Simulation summary

Mn at the coincidence interface of Ru(0001) with N-terminated wurtzite AlN(000-1), one solute atom per 0.76 nm², matched at 4:3 surface cells, rotated by 30°, AlN strained by 0.5% and 0.5% by r2SCAN meta-GGA (remark: not checked against measurements; an idealized interface, with no sites tried inside the AlN; includes a transfer of charge that parted faces wouldn't have) => E<sub>seg</sub>,FS (solute, bulk Ru substitutional site to AlN fracture surface, negative if bound) -2.47 eV
Ti at the coincidence interface of Ru(0001) with two sheets of graphene, one solute atom per 0.82 nm², matched at 13:16 surface cells, rotated by 13.9°, graphene strained by -1% and -1% by r²SCAN+rVV10 (remark: not checked against measurements; an idealized interface, with no sites tried inside the graphene) => free-surface segregation energy of a solute from a substitutional site in bulk Ru to the Ru fracture surface (negative if bound) -0.49 eV